We ran r2SCAN+rVV10 on the etch step H2O2(g) → H2O (near the surface, with no covalent bond to it) + O (on a further Si and a further H), with the surface's Si-H parted (the first reaction of H2O2 near the Si-H end group's bond of (*Si)3SiH) on Si(111), with one H on each top Si atom (1.15 nm² cell) (remark: not checked against measurements) and found that its reactant adsorption energy before reaction (negative means binding) is -0.18 eV and its ΔE from the separated reactants to the product is -4.50 eV. When the etch step (*O)2SiF2 + CH3F(g) → (*O)SiF3 + *OCH3 (CH3F breaking the Si-O back bond) on a-SiO2 with 4.1 F atoms/nm² (at the silicon atom that originally has 1.56 and 1.58 Å Si-F bonds and 1.60 and 1.61 Å Si-O bonds, losing the 1.61 Å bond, 1.45 nm² per cell) is calculated with HSE06-D3(BJ)//r2SCAN+rVV10 (remark: not checked against measurements; one patch of a glass that a learned potential made; one site of one small amorphous model; the surface is metastable, as it has a lower form), the E_ads of the reactant (negative if bound) is -0.30 eV and the reaction energy ΔEr (product relative to isolated reactants) is -0.25 eV.